Calculated properties

At the r²SCAN level, rhombohedral Ru2Ta3 (space group #166) (with the lattice vectors of Mo3Ru2) shows a density of states within about 0.2 eV of the Fermi energy of 1.148 states/eV per atom.

According to mBJ, trigonal AlRbSe2O8 (space group #164) (P = 4 GPa) (remark: doubtful) has a hole effective mass (harmonic mean over directions) of 2.496 m_e.

At the PBEsol level, cubic FeRbCl3 (space group #221) (-0.75% strain applied along the [001] axis) shows a calculated bandgap of 0.00 eV.

According to PBEsol, monoclinic Mn2CaTl2Te4 (space group #12) has an average electron effective mass of 1.19 m_e.